A nanosheet of SnPtS4 [P2/m] (3 layers) was studied in LDA, where its EA equals 5.20 eV.

Within PBE+D3(BJ), a nanosheet of ordered W0.5Mo0.5SSe [Cm] (1 layer) is found to have an EA of 3.70 eV.

ordered Sn0.5Si0.5O2(0 1 0) surface [Cmmm] (9.7 Å film) was studied in GGA-PBE, where its EA equals 5.64 eV.

The (1 1 0) facet of thortveitite (scandium pyrosilicate) (5.1 Å film) was studied in LDA, where its EA equals 3.76 eV.

A film with its surfaces parallel to the (001) planes of calcium molybdenum oxide (about 8 Å thick, with Se for the outermost O) was studied in GGA-PBEsol, where its EA equals 4.77 eV.

Within HSE06@PBE, M'-yttrium orthotantalate(0 1 0) surface (10.8 Å film) is found to have an EA of 2.77 eV.

Within GGA-PBE, Al3As2Sb(11-20) surface [P3m1] (4.1 Å film) is found to have an EA of 3.57 eV.

Within HSE06@PBE, the (110) surface of zinc-blende GaP [F-43m] (5.8 Å film) is found to have an EA of 4.82 eV. As measured, it has an electron affinity of 3.45 eV (single crystal, (110) face, cleaved surface, approximate preliminary value, photoemission).